Simulation summary

Within revPBE+D3, monoclinic SnZnF₆ (Pm) (-1% biaxial strain parallel to (100)) (remark: doubtful) is found to have a directional harmonic mean hole mass ⟨1/mh*⟩⁻¹ of 8.001 m₀.

Within revTPSS, rhombohedral ordered In₁.₅Ga₀.₅S₃ (R3) (-3% biaxial strain parallel to (0001)) is found to have a directional harmonic mean hole mass ⟨1/mh*⟩⁻¹ of 0.585 m₀, a total energy per atom referenced to zero strain of 19.98 meV per atom and a mean biaxial stress (tension positive) of -4.984 GPa.